Q: What does r²SCAN give for the (3 1 -1) face of Ca2O8Ti3 (C2/m, monoclinic)?
A: The adsorption energy of H2O on a metal or metalloid ion is -0.93 eV, the adsorption energy of CO on a metal or metalloid ion is -0.29 eV and the adsorption energy of CO on a metal or metalloid ion less that of H2O is 0.64 eV.

Task: estimate the r²SCAN result for the (1 0 0) face of GaO3Sc (C2/m, monoclinic) (on: cation).
Answer: adsorption energy of H2O on a metal or metalloid ion -0.71 eV, adsorption energy of NH3 on a metal or metalloid ion -0.75 eV and adsorption energy of H2O on a metal or metalloid ion less that of NH3 0.04 eV

Task: estimate the r²SCAN+U result for the (1 3 0) face of Fe3MnO5 (Cmcm, orthorhombic).
Answer: adsorption energy of H2O on a metal or metalloid ion -0.96 eV, adsorption energy of NH3 on a metal or metalloid ion -0.96 eV and adsorption energy of H2O on a metal or metalloid ion less that of NH3 0.01 eV

Task: estimate the r²SCAN result for the (010) surface of Li2MnSi4O10 (P-1).
Answer: adsorption energy of H2O on a metal or metalloid ion -1.07 eV, adsorption energy of NH3 on a metal or metalloid ion -1.11 eV and adsorption energy of H2O on a metal or metalloid ion less that of NH3 0.04 eV